Computed values

formula, space group, system, functional, remark, "thermal conductivity (lattice part, 200 K) [W/m·K]", "thermal conductivity (lattice part, 400 K) [W/m·K]", "thermal conductivity (lattice part, 600 K) [W/m·K]"
w-aluminum nitride, -, "lanthanum substituting for aluminum, neutral defects, 1 × 10²⁰ cm⁻³, directionally averaged", HSE06 (partly with r²SCAN force constants) + T-matrix and Boltzmann transport, "the same calculation in r2SCAN missed its lab check; from a small supercell, whose images affect the defect strongly", 133, 89.3, 67.2
zinc-blende aluminum arsenide, F-43m, "zirconium substituting for aluminum, [defect] = 1×10²⁰ cm⁻³, q = +1, ignoring scattering from mobile carriers", HSE06 (partly with r²SCAN force constants) + T-matrix and Boltzmann transport, the same calculation in r2SCAN missed its lab check on dopants that give free carriers; the defect's scattering is probably a little low, 43.8, 26.5, 19.5
4H-SiC, P63mc, "W on Si's site, 4H polytype, quasi-cubic (k) Si site, neutral, 2 unpaired electrons, 1e20 defects/cm³, averaged over directions", HSE06 (partly with r²SCAN force constants) + T-matrix and Boltzmann transport, "the same calculation in r2SCAN missed its lab check; leaves out scattering by the defect's spin or reorientation; from a small supercell, whose images affect the defect strongly", 181, 115, 86.0
indium gallium zinc oxide, R3m, "interstitial magnesium, ordered cell, q = +2, no phonon-electron scattering, n_def = 1e20 cm⁻³, isotropic average", r²SCAN + T-matrix and Boltzmann transport, "this method missed its lab check on dopants that give free carriers; the defect's scattering is probably a little low; the real, disordered material conducts heat much less well", 31.3, 14.3, 9.48
cubic gallium arsenide, -, "oxygen substituting for arsenic, [defect] = 1×10²⁰ cm⁻³, q = +1, ignoring scattering from mobile carriers", PBEsol (partly with r²SCAN force constants) + T-matrix and Boltzmann transport, the same calculation in r2SCAN missed its lab check on dopants that give free carriers; the defect's scattering is probably a little low, 23.6, 14.0, 9.99
B3 aluminum antimonide, -, "interstitial nickel, neutral point defects, number density 1·10²⁰ cm⁻³", r²SCAN + T-matrix and Boltzmann transport, this method missed its lab check, 39.3, 22.7, 16.1
diamond cubic silicon, Fd-3m, "substitutional calcium, defect charge +1, spin moment 1 μB, off-site Ca configuration, n_def = 1×10²⁰ cm⁻³, scattering by free carriers excluded", r²SCAN + T-matrix and Boltzmann transport, "this method missed its lab check on dopants that give free carriers; leaves out scattering by the defect's spin or reorientation; rough, as its spin state depends on the k-points; rough, as an atom is too loosely held to be harmonic; its structure depends on the supercell's size", 56.3, 37.9, 29.6
cubic diamond (carbon), -, "substitutional bromine, [defect] = 1×10²⁰ cm⁻³, q = +1, ignoring scattering from mobile carriers", r²SCAN + T-matrix and Boltzmann transport, this method missed its lab check on dopants that give free carriers, 666, 374, 344
diamond-cubic germanium, -, "interstitial silicon, neutral point defects, number density 1·10²⁰ cm⁻³", PBEsol (partly with r²SCAN force constants) + T-matrix and Boltzmann transport, "the same calculation in r2SCAN missed its lab check; from a small supercell, whose images affect the defect strongly; the host's gap nearly or wholly closes in this functional", 38.5, 21.9, 15.3
cubic BAs, F-43m, "In on B's site, neutral, 1e20 defects/cm³", PBEsol (partly with r²SCAN force constants) + T-matrix and Boltzmann transport, "the same calculation in r2SCAN missed its lab check; from a small supercell, whose images affect the defect strongly", 170, 115, 92.5
wurtzite zinc oxide, -, "interstitial hydrogen, +1 charge state, 1 × 10²⁰ defects per cm³, excluding scattering by free carriers, isotropic average", r²SCAN + T-matrix and Boltzmann transport, "this method missed its lab check on dopants that give free carriers; the defect's scattering is probably a little low; rough, as an atom is too loosely held to be harmonic", 40.4, 21.7, 14.6
corundum (alumina), -, "zinc substituting for aluminum, -1 charge state, 1 × 10²⁰ defects per cm³, excluding scattering by free carriers, isotropic average", PBEsol (partly with r²SCAN force constants) + T-matrix and Boltzmann transport, the same calculation in r2SCAN missed its lab check on dopants that give free carriers; the defect's scattering is probably a little low, 49.4, 21.4, 14.3
zinc-blende indium phosphide, F-43m, "antimony substituting for indium, [defect] = 1×10²⁰ cm⁻³, q = +2, ignoring scattering from mobile carriers", HSE06 (partly with r²SCAN force constants) + T-matrix and Boltzmann transport, the same calculation in r2SCAN missed its lab check on dopants that give free carriers; the defect's scattering is probably a little low, 65.7, 33.5, 21.8
zinc-blende GeSi, F-43m, "Ta on Ge's site, ordered model, charge -1, 2 unpaired electrons, no free-carrier scattering, 1e20 defects/cm³", r²SCAN + T-matrix and Boltzmann transport, "this method missed its lab check on dopants that give free carriers; leaves out scattering by the defect's spin or reorientation; the real, disordered material conducts heat much less well", 51.7, 31.4, 24.1
beta-Ga2O3, C2/m, "interstitial Cu, charge +1, no free-carrier scattering, 1e20 defects/cm³, averaged over directions", PBEsol (partly with r²SCAN force constants) + T-matrix and Boltzmann transport, the same calculation in r2SCAN missed its lab check on dopants that give free carriers; the defect's scattering is probably a little low, 21.6, 10.7, 7.19
monoclinic hafnium oxide, P21/c, "aluminum substituting for hafnium, +1 charge state, 1 × 10²⁰ defects per cm³, excluding scattering by free carriers, isotropic average", HSE06 (partly with r²SCAN force constants) + T-matrix and Boltzmann transport, "the same calculation in r2SCAN missed its lab check on dopants that give free carriers; the defect's scattering is probably a little low; the host's anharmonic force constants fit less well than usual; rough, as a distortion around the defect is nearly unstable", 12.7, 7.35, 5.35
MgO, Fm-3m, "Al on Mg's site, charge +1, no free-carrier scattering, 1e20 defects/cm³", HSE06 (partly with r²SCAN force constants) + T-matrix and Boltzmann transport, the same calculation in r2SCAN missed its lab check on dopants that give free carriers; the defect's scattering is probably a little low, 79.8, 36.8, 23.3
zinc-blende boron phosphide, F-43m, "ruthenium substituting for boron, [defect] = 1×10²⁰ cm⁻³, q = +1, ignoring scattering from mobile carriers", PBEsol (partly with r²SCAN force constants) + T-matrix and Boltzmann transport, "the same calculation in r2SCAN missed its lab check on dopants that give free carriers; from a small supercell, whose images affect the defect strongly", 220, 119, 87.3
β-silicon nitride, -, "magnesium substituting for silicon, charge q = 0, 2S = 2, n_def = 1×10²⁰ cm⁻³, direction-averaged", HSE06 (partly with r²SCAN force constants) + T-matrix and Boltzmann transport, the same calculation in r2SCAN missed its lab check; leaves out scattering by the defect's spin or reorientation; this method makes the pure crystal's conductivity far too high; the force constants are rough, 98.2, 58.6, 43.7